| crystal | case | functional | remark | La 6s component of the MO hosting the attached electron after geometry relaxation of the anion [%] | proportion of the added electron's orbital lying outside the occupied shells of the free atoms at the optimized anion geometry [%] | r.m.s. radius of the attached electron's orbital in the geometry-optimised anion [Å] |
|---|---|---|---|---|---|---|
| gaseous LaO | name: lanthanum monoxide | ωB97M-V//ωB97X-D3(BJ) | the ion may have a lower form | 82 | 15 | 3.1 |